Simulation summary

When a (001)-oriented Ba3Si4 surface (space group P4_2/mnm) (top layer a half-occupied layer of Ba, then Ba, from the bulk band edges) is calculated with r²SCAN, the electron affinity is 2.41 eV.
When a (100)-oriented YbNi4Au surface (space group F-43m) (top layer Au, then 2 Ni) is calculated with r²SCAN, the work function is 4.87 eV.